Simulation summary

formula; symmetry; method; absorptive part ε2 of the interband dielectric function averaged from 800 to 2500 nm
ScZr2InN; P4/mmm; r2SCAN; 20
La2Ni4RhSb3; P-4m2; r2SCAN; 29
LaScAu4; P4/mmm; r2SCAN; 28
Cu4Au2Ga; Cmmm; r2SCAN; 45
HfCuAl2; Cmcm; r2SCAN; 36
Sr3IrZn; Pmmn; r2SCAN; 20
Sc3AgC; R-3c; r2SCAN; 18
MgZr2TiC; P4/mmm; r2SCAN; 24
La5Sn3Cl; P6_3/mcm; r2SCAN; 19
Sc4CuIn3; P4/mmm; r2SCAN; 26
Pd8Ga2Sb; C2/m; r2SCAN; 34
UPuN2; R-3m; r2SCAN; 20